Simulation summary

## wurtzite AlN (P63mc), interstitial C, charge +3, spin 1/2, about C3v symmetry, nucleus: Al with 3 N at 1.83 to 1.85 Å, 3.86 Å from the atom with the most spin, mean of 3 alike
DD-PBE0 on HSE06 geometries results
remark: this charge is never the stable one; a lower, rearranged state exists; the isotropic part lacks core polarization
isotropic ²⁷Al hyperfine coupling a: 3.89 MHz
axial ²⁷Al hyperfine coupling b (A∥ = a + 2b): 0.98 MHz

## alpha-Al2O3 (R-3c), Sb on Al's site, charge +1, spin 1/2, about C3 symmetry, nucleus: Al with 6 O at 1.84 to 1.98 Å, 3.25 Å from the atom with the most spin, mean of 3 alike
PBEsol on HSE06 geometries results
remark: this charge is never the stable one; the isotropic part lacks core polarization
isotropic ²⁷Al hyperfine coupling a: -2.35 MHz
axial ²⁷Al hyperfine coupling b (A∥ = a + 2b): 0.48 MHz

## HfZrO4 (Pc), Al on Zr's site next to a vacancy of O, polar orthorhombic phase, Hf and Zr in alternate (001) planes, charge +2, spin 1/2, on the O site with 2 Hf and 2 Zr at a mean 2.19 Å, about C1 symmetry, nucleus: Al with 6 O at 1.92 to 1.98 Å, part of the defect, 1.95 Å from the atom with the most spin
PBEsol on HSE06 geometries results
remark: the isotropic part lacks core polarization
isotropic ²⁷Al hyperfine coupling a: -21.6 MHz
axial ²⁷Al hyperfine coupling b (A∥ = a + 2b): 0.78 MHz

## rutile TiO2 (P42/mnm), Al on Ti's site, charge +1, spin 1, about Cs symmetry, nucleus: Al with 6 O at 1.87 to 1.95 Å, part of the defect, 1.95 Å from the atom with the most spin
HSE06 results
remark: the isotropic part lacks core polarization
isotropic ²⁷Al hyperfine coupling a: -19.3 MHz
axial ²⁷Al hyperfine coupling b (A∥ = a + 2b): -0.58 MHz

## disilicon dinitride oxide (Cmc2₁), (Al_Si + Hᵢ) complex, charge +1, spin 1/2, about C1 symmetry, nucleus: Al with 1 O at 1.68 Å and 3 N at 1.78 to 1.93 Å, part of the defect, 1.88 Å from the atom with the most spin
PBEsol on HSE06 geometries results
remark: the isotropic part lacks core polarization
isotropic ²⁷Al hyperfine coupling a: -14.6 MHz
axial ²⁷Al hyperfine coupling b (A∥ = a + 2b): 0.32 MHz

## diamond cubic Si (Fd-3m), Al on Si's site next to a vacancy of Si, charge -2, spin 1/2, about C2h symmetry, nucleus: Al with 6 Si at 2.70 to 2.74 Å, part of the defect, 2.73 Å from the atom with the most spin
HSE06 results
remark: the isotropic part lacks core polarization
isotropic ²⁷Al hyperfine coupling a: -67.3 MHz
axial ²⁷Al hyperfine coupling b (A∥ = a + 2b): 1.48 MHz